Simulation summary

MACE-MPA-0 (machine-learned potential) gives cristobalite-type BPO$_{4}$ (+1% axial strain in the [100] direction) an energy relative to the unstrained cell of 0.425 meV/atom and a uniaxial stress, positive in tension of 1.235 GPa.
PET-OMAD-S (machine-learned potential) gives WMo$_{2}$N$_{3}$ (space group P$\bar{3}$m1, #164) ((0001) in-plane biaxial strain of +2%) an energy relative to the unstrained cell of 14.20 meV/atom and a mean in-plane stress, positive in tension of 11.29 GPa.
optB88-vdW predicts that Pb$_{2}$TiHfO$_{6}$ (space group Pmm2, #25) (ε$_{biax}$ = -3% in the (001) plane, all other strains zero) has an energy relative to the unstrained cell of 30.18 meV/atom and a mean in-plane stress, positive in tension of -12.43 GPa.
GFN1-xTB (tight binding) predicts that GeSnSi$_{4}$N$_{8}$ (space group P1, #1) (-2.4% axial strain in the [100] direction) has an energy relative to the unstrained cell of 4.684 meV/atom and a uniaxial stress, positive in tension of -5.598 GPa.
GGA-PBE gives Mg$_{2}$SnSiN$_{4}$ (space group I$\bar{4}$, #82) (ε$_{biax}$ = +1.5% in the (100) plane, all other strains zero) an energy relative to the unstrained cell of 5.279 meV/atom and a mean in-plane stress, positive in tension of 4.556 GPa.
CHGNet 0.3.0 (machine-learned potential) gives MgCdZnO$_{3}$ (space group P3m1, #156) (+1.5% axial strain in the [1$\bar{1}$00] direction) an energy relative to the unstrained cell of 0.372 meV/atom and a uniaxial stress, positive in tension of 1.000 GPa.
EAM (force field) predicts that Pt$_{4}$Au$_{3}$ (space group R3m, #160) (+3% axial strain in the [0001] direction) has an energy relative to the unstrained cell of 5.834 meV/atom and a uniaxial stress, positive in tension of 3.939 GPa.
PET-OMat-S (machine-learned potential) predicts that a two-dimensional crystal of CrFeBr$_{6}$ (biaxial in-plane strain ε = -1.6%) (remark: not the ground state) has an energy relative to the unstrained cell of 2.974 meV/atom and a mean in-plane stress, positive in tension of -0.727 N/m.
r²SCAN gives HgZn3Se2Te2 (space group Pmm2) (+1% biaxial strain in the (001) plane, other dimensions held) an energy relative to the unstrained cell of 1.779 meV/atom and a mean in-plane stress, positive in tension of 1.098 GPa.
revPBE+D3(BJ) gives Cs$_{2}$O$_{6}$IBr (space group Cm, #8) ((001) in-plane biaxial strain of -2%) an energy relative to the unstrained cell of 1.760 meV/atom and a mean in-plane stress, positive in tension of -0.720 GPa.
GGA-PBE gives ZrTiO4 (space group I-4m2) (-1.5% uniaxial strain along [001]) an energy relative to the unstrained cell of 1.190 meV/atom and a uniaxial stress, positive in tension of -1.821 GPa.
EAM (force field) predicts that Ag$_{3}$CuAl$_{8}$ (space group C222, #21) (ε$_{biax}$ = +1.6% in the (001) plane, all other strains zero) has an energy relative to the unstrained cell of 4.589 meV/atom and a mean in-plane stress, positive in tension of 2.453 GPa.
GGA-PBE gives Si2CN4 (space group Aea2) (-2% biaxial strain in the (001) plane) an energy relative to the unstrained cell of 13.06 meV/atom and a mean in-plane stress, positive in tension of -6.784 GPa.
PET-OMat-S (machine-learned potential) predicts that Cd$_{5}$Sn (space group R32, #155) (ε$_{biax}$ = +2% in the (0001) plane, all other strains zero) has an energy relative to the unstrained cell of 5.329 meV/atom and a mean in-plane stress, positive in tension of 1.658 GPa.
MACE-MPA-0 (machine-learned potential) gives rutile TiO$_{2}$ ([100]–[001] shear strain: +1.5%) an energy relative to the unstrained cell of 0.818 meV/atom and a shear stress of 1.634 GPa.
SevenNet-0 (machine-learned potential) gives Cs$_{2}$NaFeF$_{6}$ (space group Fm$\bar{3}$m, #225) (ε$_{biax}$ = -4.5% in the (001) plane, all other strains zero) an energy relative to the unstrained cell of 20.03 meV/atom and a mean in-plane stress, positive in tension of -4.622 GPa.
GGA-PBEsol predicts that PbZnSe2 (space group R-3m) (-1.2% biaxial strain in the (0001) plane) has an energy relative to the unstrained cell of 2.004 meV/atom and a mean in-plane stress, positive in tension of -1.162 GPa.
PET-OMat-S+D3(BJ) (machine-learned potential) gives ordered W$_{0.5}$Mo$_{0.5}$Se$_{2}$ (space group P$\bar{6}$m2, #187) ((0001) in-plane biaxial strain of +4.5%) an energy relative to the unstrained cell of 51.15 meV/atom and a mean in-plane stress, positive in tension of 8.641 GPa.
MACE-MPA-0+D3(BJ) (machine-learned potential) gives cubic antiperovskite Na$_{3}$OCl ((001) in-plane biaxial strain of +1%) an energy relative to the unstrained cell of 0.833 meV/atom and a mean in-plane stress, positive in tension of 0.711 GPa.
LDA gives B$_{3}$N$_{2}$P (space group Imm2, #44) (uniaxially strained by +1.6% along [100], zero transverse strain) an energy relative to the unstrained cell of 3.437 meV/atom and a uniaxial stress, positive in tension of 9.231 GPa.
GFN1-xTB (tight binding) gives ordered Ge$_{0.9}$Si$_{0.1}$ (space group R3m, #160) ((0001) in-plane biaxial strain of -0.5%) an energy relative to the unstrained cell of 0.540 meV/atom and a mean in-plane stress, positive in tension of -0.710 GPa.
GGA-PBEsol predicts that Cs$_{2}$ZnSeSO$_{6}$ (space group R$\bar{3}$m, #166) (ε$_{biax}$ = +1% in the (0001) plane, all other strains zero) has an energy relative to the unstrained cell of 1.317 meV/atom and a mean in-plane stress, positive in tension of 1.547 GPa.
GGA-PBE predicts that Al$_{3}$NO$_{3}$ (space group R$\bar{3}$m, #166) (uniaxially strained by +2% along [0001], zero transverse strain) has an energy relative to the unstrained cell of 5.281 meV/atom and a uniaxial stress, positive in tension of 8.964 GPa.
PET-OMat-S (machine-learned potential) predicts that quartz (SiO$_{2}$) (space group P3$_{2}$21, #154) ((0001) in-plane biaxial strain of -1.5%) has an energy relative to the unstrained cell of 1.805 meV/atom and a mean in-plane stress, positive in tension of -1.490 GPa.
r2SCAN+D3(BJ) gives W$_{2}$Mo$_{2}$S$_{5}$Se$_{3}$ (space group P3m1, #156) ((0001) in-plane biaxial strain of +2.4%) an energy relative to the unstrained cell of 17.75 meV/atom and a mean in-plane stress, positive in tension of 6.006 GPa.
LDA predicts that W$_{3}$MoS$_{2}$Se$_{6}$ (space group Pm, #6) (+3% axial strain in the [010] direction) has an energy relative to the unstrained cell of 9.949 meV/atom and a uniaxial stress, positive in tension of 5.313 GPa.
r²SCAN predicts that InGa$_{6}$AlN$_{8}$ (space group Pm, #6) ((010) in-plane biaxial strain of -0.5%) has an energy relative to the unstrained cell of 0.702 meV/atom and a mean in-plane stress, positive in tension of -1.924 GPa.
GGA-PBE gives InGaSeTe (space group Fmmm, #69) (+1.2% axial strain in the [100] direction) an energy relative to the unstrained cell of 0.744 meV/atom.
Stillinger-Weber (force field) gives a two-dimensional crystal of ordered MoS$_{0.5}$Se$_{1.5}$ (biaxial in-plane strain ε = +0.8%) an energy relative to the unstrained cell of 1.591 meV/atom and a mean in-plane stress, positive in tension of 1.012 N/m.
GGA-PBEsol gives Ag$_{3}$Cu$_{2}$NiSn$_{2}$ (space group Pmm2, #25) ((010) in-plane biaxial strain of -0.5%) (remark: doubtful) an energy relative to the unstrained cell of 0.472 meV/atom.
PET-OMAD-S (machine-learned potential) gives Ta3AlC2 (space group P63/mmc) (+1% biaxial strain in the (0001) plane) an energy relative to the unstrained cell of 2.534 meV/atom and a mean in-plane stress, positive in tension of 3.004 GPa.
MACE-MPA-0 (machine-learned potential) gives Nb$_{6}$CN$_{2}$ (space group P$\bar{3}$m1, #164) (ε$_{biax}$ = -3% in the (0001) plane, all other strains zero) an energy relative to the unstrained cell of 48.95 meV/atom and a mean in-plane stress, positive in tension of -20.83 GPa.